{"formula": "OH-terminated amorphous SiO₂ (4.1 OH nm⁻²)", "case": "band of the Si-O stretch of OH bonded to Si (mixed with the bend of OH bonded to Si; Si-O stretch of O bonded to Hf and Si; the higher in wavenumber of 2 such; 2 modes per cell) at the reacting site before the step O-H* + (O)2Hf(C5H5)(NMe2)* → (O)3Hf(C5H5)* + HNMe2 (earlier: HfCp(NMe2)3 binds at O-H and loses NMe2 as HNMe2, then the grafted group loses NMe2 as HNMe2 to another O-H), in-plane cell area of 1.5 nm²", "xc": "rev-vdW-DF2", "remark": "one small patch, and a learned potential made the glass", "avg. bond length (stretching bonds) [angstrom]": 1.614}
{"formula": "Si0.5Ge0.5(100)-(2×1), with one H on each dimer atom", "case": "band of the Hf-N stretch of N bonded to two C and Hf (mixed with the rock of CH3 bonded to C; 2 modes per cell) at the reacting site after the step Si-H* + Hf(NEtMe)4 → Si-Hf(NEtMe)3* + HNEtMe, 1.2 nm² cell", "xc": "rev-vdW-DF2", "remark": "one random arrangement of the alloy; the product may have lower forms", "avg. bond length (stretching bonds) [angstrom]": 2.016}
{"formula": "hydroxylated m-HfO₂(-111) surface (OH coverage: 2.3 nm⁻² terminal, 2.3 nm⁻² bridging)", "case": "band of the O-H stretch of OH bonded to Hf (one mode per cell) at the reacting site before the step O-H* + O-MoO2Cl* → (O)2MoO2* + HCl (earlier: MoO2Cl2 binds at O-H and loses Cl as HCl), in-plane cell area of 1.3 nm²", "xc": "rev-vdW-DF2", "remark": "other bonds also changed, which the equation doesn't show", "avg. bond length (stretching bonds) [angstrom]": 0.972}
{"formula": "adsorbate-free Mo(110)", "case": "band of the C-H stretch of CH bonded to two C and two Mo (the higher in wavenumber of 2 such; one mode per cell) at the reacting site after the step C5H5* → C5H4* + H* (earlier: Cp is adsorbed alone), in-plane cell area of 1.1 nm²", "xc": "rev-vdW-DF2", "remark": "the product may have lower forms", "avg. bond length (stretching bonds) [angstrom]": 1.116}